the reaction Ir(hfac)* + O* → Ir* + CF3C(O)2CHC(CF3)O* on Ir(111), hfac: hexafluoroacetylacetonate / harmonic transition-state theory on rev-vdW-DF2 (remark: this method missed its lab check on barriers; the saddle is only one stage's, and another may be higher; DFT didn't follow the whole path) / common logarithm of the rate constant of the forward reaction in s⁻¹ per site, at 200 °C and unit coverages -10.8 / common logarithm of the rate constant of the forward reaction in s⁻¹ per site, at 300 °C and unit coverages -7.0 / common logarithm of the rate constant of the forward reaction in s⁻¹ per site, at 400 °C and unit coverages -4.4 / log10 of the backward rate constant in site⁻¹ s⁻¹ at 300 °C and unit coverages 0.0
N on O's site in a stack of monoclinic HfO2(001) between Ti3AlC(001) electrodes, 1.7 Å from the electrode's outer plane at interface 1, at a site bonded to 2 Hf + 1 Ti, 7.5×10¹³ per cm² / HSE06 (remark: one site in one model; the defect moves or rebonds away from this site; run without spin; only its sign was checked against measurements) / ΔΦ_B,n (> 0 when the effective work function increases) 0.13 eV
NH precursor or reactant on a fluorinated α-Al2O3(0001) surface with 15.3 bridging fluorine atoms per nm², coverage 0.73 per nm², reacted: NHF (with F from the surface, on Al) / ωB97M-V//r²SCAN+rVV10 (remark: not checked against measurements; other products may be lower) / E_ads for reactive adsorption from the gas phase (negative if exothermic) -0.40 eV
(0001) surface of GaN with three quarters of the outermost gallium atoms bonded to OH and the remainder to H2O, band of the torsion of OH2 bonded to Ga (the 2nd highest in wavenumber of 3 such; one mode per cell), lateral cell size 1.0 nm² / r²SCAN+rVV10 (remark: not checked against measurements; the slab has an unscreened polarization field) / integrated IR absorption intensity per cell, polarised along the surface normal 0.0 km/mol
m-phase HfO2(010) film between TiN(001) contacts with 3.7 added oxygen atoms per square nanometer, Ti atom (bonded to 1 H at 1.97 Å and 5 N at 2.02 to 2.17 Å; bonded to the added H; 4.1 Å into the electrode from the electrode's outer plane) at interstitial H (2.7 Å into the electrode from the electrode's outer plane) in a stack / r2SCAN (remark: one small model of the interface) / ground-state net Bader charge on the titanium atom 1.74 e
Co (P63/mmc), randomly placed interstitial N atoms, 6.2 per 100 lattice sites, begun with parallel moments / PBEsol / d_min(N–N) 2.53 angstrom / shortest N–Co distance 1.79 angstrom / d_min(Co–Co) 2.33 angstrom
an isolated pair of neutral Ca and Bi atoms, lowest electronic state found, relative to the separate atoms / scalar-relativistic PBE0 (remark: not checked against measurements) / pair interaction energy at an interatomic distance of 0.3 Å 9452.9 eV / pair interaction energy at an interatomic distance of 0.35 Å 6364.6 eV / pair interaction energy at an interatomic distance of 0.4 Å 4393.8 eV / pair interaction energy at an interatomic distance of 0.45 Å 3120.1 eV / pair interaction energy at an interatomic distance of 0.5 Å 2284.1 eV / pair interaction energy at an interatomic distance of 0.6 Å 1301.4 eV
monolayer puckered GeSe (free-standing) containing O_Se / rev-vdW-DF2 (remark: not checked against measurements) / E^f[D^0] with O2 gas and solid Se as reservoirs -1.47 eV